First-principles data

Q: What does DFT-HSE06 give for MoSi2-type Ti2Pd [I4/mmm] (+1.5% biaxial strain in the (110) plane, other dimensions held)?
A: The calculated energy gap is 0.00 eV.